GGA-PBEsol predicts that AlLa₂Si (Amm2) (-4.5% biaxial strain in the (010) plane) has a volume per atom of 25 Å³ per atom.
GGA-PBEsol gives MnNiZr₆ (I4/mmm) a volume per atom of 19 Å³ per atom.
WC gives BiNaO₆SnSr (F4̄3m) a volume per atom of 14 Å³ per atom.
PET-OMAD-S (machine-learned potential) gives Ag₂PdSe (Cmcm) a volume per atom of 18 Å³ per atom.